compound, case, functional, shortest bond from adsorbate N to surface Zn [Å], largest change in d(N–N) from the free to the adsorbed molecule [Å]
N2 on the clean wurtzite ZnO(10-10) surface, "coverage 0.75 per nm², intact", r²SCAN+rVV10, 2.32, 0.000